Calculated properties

Crystal & Symmetry & Method & Result \\
\hline
LuOI & #129 & HSE06 & computed least direct gap 4.64 eV \\
Li5AgAs2 & Pm & HSE06 & computed least direct gap 1.24 eV; density 4.05 g/cm³ \\
NbK3Se4 & #217 & HSE06 & computed least direct gap 2.54 eV; density 3.30 g/cm³; energy above competing phases 32 meV/atom \\
ZnBeC2N4 & #21 & HSE06 & computed least direct gap 5.08 eV \\